DFT results

When Au2Ag3 (C2/m) is calculated with WC, the density of states N(E) averaged over approximately EF ± 0.4 eV is 0.268 states/eV per atom.
When neutral Zr on the Te site (site 2 of 2) in Zr2Te (C2/m) (supercell of 36 atoms) is calculated with DFT (PBEsol), the density of states N(E) averaged over approximately EF ± 0.4 eV is 0.968 states/eV per atom.
We ran r2SCAN+SOC on La2IrRh2Hg (C2/m) and found that its calculated bandgap is 0.00 eV.
When BeAg2SnS4 (I-4) is calculated with PET-MAD-S 1.6 (machine-learned potential), the average volume per atom is 21.3 A^3/atom.
When In3GaV4O16 (C2) is calculated with DFT (PBEsol), the average electron effective mass is 2.24 m_e.
We ran MEAM (force field) on the CoPt2 (001) surface (I4_1/amd) (film 17.2 angstroms in thickness) and found that its surface energy γ is 2.26 J m⁻².
We ran DFT (r2SCAN) on the (100) surface of La2Sb (I4/mmm) (9.1 Å film) and found that its surface energy γ is 0.84 J m⁻².
When PbCdSn2Te4 (Pmmm) is calculated with DFT (PBEsol), the average volume per atom is 30.6 A^3/atom.
When a Sn substitutional on Si in MgRuRhSi (F-43m) (1/8 substitution) is calculated with DFT (r2SCAN), the density of states N(E) averaged over approximately EF ± 0.4 eV is 0.338 states/eV per atom.
When the (001) surface of Nb5In2 (C2/m) (14.7 Å film) is calculated with HISS (remark: doubtful: it includes the strain energy of another functional's geometry), the surface energy γ is 2.35 J m⁻².
When the ordered Sr1.5Ca0.5Zn (110) surface (P4/mmm) (film 10.9 angstroms in thickness) is calculated with DFT (PBEsol), the E_vac − EF is 2.76 eV.
When MnRh3Pt (P21/m) is calculated with DFT (PBEsol) (remark: not the ground state), the average volume per atom is 13.6 A^3/atom.
We ran hybrid DFT (HSE06) on the ScMnSi (100) surface (P4/nmm) (film 5.6 angstroms in thickness) and found that its calculated bandgap is 0.00 eV.
When a neutral Zr vacancy in ZrTi2Al5 (C2/m) (supercell of 32 atoms) is calculated with r2SCAN+SOC, the density of states N(E) averaged over approximately EF ± 0.4 eV is 0.513 states/eV per atom.
We ran DFT (PBEsol) on Ru3RhAl4 (P4/mmm) and found that its lowest zone-centre optic mode frequency (negative when imaginary) is 102.0 cm^-1.
When Mn substituting for Nb in NbPt (P4/mmm) (1 in 16) is calculated with r2SCAN+rVV10, the density of states N(E) averaged over approximately EF ± 0.4 eV is 0.604 states/eV per atom, the spin polarization P close to the Fermi level is 1.85 %, the total magnetic moment per cell is 3.287 μB and the maximum atom-resolved spin moment is 3.872 μB.
When the (110) surface of TaPt4 (I4/m) (13.3 Å film) is calculated with hybrid DFT (HSE06), the calculated bandgap is 0.00 eV.
We ran HSE06+D3(BJ) on a Cl substitutional on Se (site 3 of 7) in InGa7TeSe7 (P3m1) (1/21 substitution) (remark: doubtful) and found that its total magnetic moment per cell is 1 μB.
When a neutral Bi vacancy in Ti4C3Bi (R-3m) (32-atom supercell, referenced to the pure elements) is calculated with DFT (r2SCAN), the formation energy E_f is -0.15 eV.
When a Mo substitutional on vanadium in V2W (Fd-3m) (1/16 substitution) is calculated with SCAN+rVV10, the density of states N(E) averaged over approximately EF ± 0.4 eV is 0.717 states/eV per atom.
When the Co4Zn (110) surface (I4/m) (film 11.8 angstroms in thickness) is calculated with PBEsol+DMFT, the largest paramagnetic-state d-shell local moment at long times is 1.575 μB, the maximum instantaneous local moment of a d shell is 1.831 μB and the effective mass enhancement is 3.671.
When a neutral Ba vacancy in Ba3Ir4In4 (I-42m) (33-atom supercell, referenced to the pure elements) is calculated with DFT (PBEsol), the formation energy E_f is 2.32 eV.
When a neutral Zn vacancy in MgAg5Zn2 (I4/mcm) (supercell of 32 atoms) is calculated with DFT (r2SCAN), the average nearest-neighbor outward relaxation at the defect site is -0.208 angstrom and the displacement d_max of the most displaced host atom is 0.622 angstrom.
When a neutral Sc self-interstitial in Sc5CSe4 (I4/m) (supercell of 30 atoms) is calculated with BEEF-vdW, the density of states N(E) averaged over approximately EF ± 0.4 eV is 0.500 states/eV per atom.
We ran hybrid DFT (HSE06) on BaZnSeS (P2/m) and found that its calculated bandgap is 3.09 eV.
When an I substitutional on Se (next to 6 Bi) in Bi5SbSe2Te7 (P1) (1/4 substitution) is calculated with r2SCAN+D3(BJ) (remark: doubtful), the substitution energy is 0.53 eV.
We ran r2SCAN+SOC on the Pd3CuIn2 (110) surface (P4/mmm) (film 9.2 angstroms in thickness) and found that its E_vac − EF is 4.61 eV.
We ran BEEF-vdW on the LaYIrGa (010) surface (Amm2) (film 6.2 angstroms in thickness) and found that its density of states N(E) averaged over approximately EF ± 0.2 eV is 0.935 states/eV per atom.
We ran MACE-MPA-0 (machine-learned potential) on a neutral N vacancy (next to 1 Al and 3 In) in In4GaAlN6 (P3) (36-atom cell, from the pure elements) and found that its formation energy E_f is 1.62 eV.
We ran DFT (r2SCAN) on a Zr substitutional on Hf in ScHfPd4Ga2 (P-6m2) (1/4 substitution) and found that its substitution energy is -0.09 eV.
When Be2H3BO5 (P1) is calculated with r2SCAN+D3(BJ), the average volume per atom is 8.1 A^3/atom.
When an Al substitutional on Si in Zr5Si3 (P-31m) (1/18 substitution) is calculated with r2SCAN+SOC, the density of states N(E) averaged over approximately EF ± 0.4 eV is 0.485 states/eV per atom.